With DFT (PBEsol), we obtain for Mn2FeSn in F-43m (remark: doubtful) a lattice constant a of 5.924 Å.